Computed values

With DD-PBE0 on HSE06 geometries, we obtain for In on Hf's site next to Nb on Hf's site in monoclinic HfO2 (space group P21/c) (charge -1, spin 1/2, about C1 symmetry, nucleus: Nb with 7 O at 1.94 to 2.27 Å, part of the defect and with the most spin) (remark: transition-metal guests' couplings missed their lab check; the orbital term is left out, and may be large) a dipolar ⁹³Nb hyperfine coupling T (A∥ = A_iso + 2T) of 111 MHz.